Simulation summary

crystal  symmetry  case  method  remark  result
vacancy-containing HfO2, antipolar o-phase (Pbca), 3.12% of O lattice sites unoccupied without compensation  -  clamped to the polar phase's (001) plane at -2% biaxial strain, in its own lowest orientation, Hf32O62 cell  HSE06 on r²SCAN+rVV10 geometries  not checked against measurements  highest occupied level relative to that of the polar Pca2_1 film, aligned at the anions 0.02 eV; conduction-band offset relative to the polar Pca21 film (anion-aligned) 0.05 eV
4H-SiC  P63mc  Al on Si's site next to a vacancy of Si, on the hexagonal site of Si and the quasi-cubic site of Si, net spin 1 μB at charge 0 and 2 μB at charge -1, in a metastable form at charge 0  r²SCAN  the same atoms are lower as another defect; may be a broken-symmetry spin state; the spin is unsure; the pair isn't bound at some charges; such energies were too low in their lab check  E_em for electron capture at q = 0 (vertical, if radiative) 2.10 eV; vertical photoionisation energy for electron release from charge state -1 2.44 eV; vertical emission energy for recombination of a valence band hole with the defect in charge state -1 0.17 eV; vertical photoionization energy for hole emission from charge state 0 0.51 eV
Ga2O3 in the amorphous phase  -  O atom (bonded to 3 Ga; to 2 Ga without the defect; 3.76 Å from the defect) at an O vacancy (charge +2; the missing O was bonded to 3 Ga; nearest metals Ga at 1.9 Å, Ga at 2.4 Å, Ga at 2.7 Å, Ga at 3.0 Å and Ga at 3.2 Å)  LAK on r²SCAN geometries  such values missed their lab check; a learned potential made the glass  oxygen-17 quadrupolar coupling C_Q 5.70 MHz
the aqueous cleavage of the Si-O bond of Si(OH)2F-OSi(OH)3 (a cluster model of SiO2) by water  -  6 further explicit waters, in pure water, associative path  LC-ωPBE-D3(BJ)/SMD//B3LYP-D4  this method missed its lab check; in ωB97M-V/SMD it lies below a neighboring minimum, so is no barrier from that side  G(TS2) − G(separated reactants) for H transfer at 25 °C 27.8 kJ mol⁻¹; ΔG(isolated reactants → Si–O cleavage TS4) at 25 °C 40.0 kJ mol⁻¹